crystal & system & method & remark & ¹⁷O NMR quadrupolar coupling parameter C_Q [MHz] & asymmetry parameter η of the electric field gradient tensor \\
\hline
a-InGaZnO$_{4}$ at a low density of 4.75 g/cm³ & O atom (bonded to 1 Ga and 2 Zn; to 1 In, 1 Ga and 2 Zn without the defect; 3.21 Å from the defect) at interstitial H (charge -1; as a hydroxyl; nearest metals Zn at 2.6 Å, In at 2.8 Å, In at 2.8 Å, Zn at 2.9 Å and Zn at 3.1 Å) & r²SCAN & such values missed their lab check; a learned potential made the glass; it may ionize in a larger cell; metals trap two of the electrons, and in HSE06 such forms are almost never as stable as charge +1 & 4.87 & 0.35 \\